First-principles data

| crystal | space group | method | mean atomic volume [Å³ per atom] |
|---|---|---|---|
| Ti3Al2 | R-3m | r2SCAN | 16 |